Simulation summary

Compound, Space group, Method, Result
CaTa4O11, P6322, r2SCANh, high-frequency relative permittivity 4.47; minimum optical phonon frequency at q = 0 64 cm-1; ω_max(Γ) with LO–TO splitting 922 cm-1
Ca₂Ga₂SeS₄, #164, rev-vdW-DF2, cell volume per atom 23.4 Å3/atom